DFT results

* tetragonal gallium titanium nitride GaTi8N4 (#87), dilute-limit La incorporation: r²SCAN dilute heat of solution of La 2.11 eV, ΔH_sol(La) at saturation 2.36 eV, change in supercell volume due to one La atom 13.4 Å^3
* orthorhombic scandium hafnium nitride ScHf2N2 (#71), dilute-limit La incorporation: r²SCAN dilute heat of solution of La 1.31 eV, ΔH_sol(La) at saturation 1.31 eV, change in supercell volume due to one La atom 11.3 Å^3
* tetragonal hafnium tantalum nitride Hf4TaN4 (#87), dilute-limit La incorporation: r²SCAN dilute heat of solution of La 1.86 eV, ΔH_sol(La) at saturation 2.10 eV, change in supercell volume due to one La atom 10.3 Å^3
* orthorhombic titanium tantalum carbide Ti2TaC3 (#62), dilute-limit La incorporation: r²SCAN dilute heat of solution of La 4.33 eV, ΔH_sol(La) at saturation 4.91 eV, change in supercell volume due to one La atom 16.9 Å^3
* monoclinic ordered Ta2.5Nb0.5C2 (#12), dilute-limit La incorporation: r²SCAN dilute heat of solution of La 2.10 eV, ΔH_sol(La) at saturation 2.10 eV, change in supercell volume due to one La atom 10.4 Å^3